DFT results

Compound; Symmetry; Case; Functional; Computed bandgap energy [eV]
monoclinic PS; #15; under 3 GPa pressure; HSE06+D3(BJ); 2.47